According to PBEsol, In5Ga2P7 (space group I-4m2) has an E_form of -0.25 eV per atom.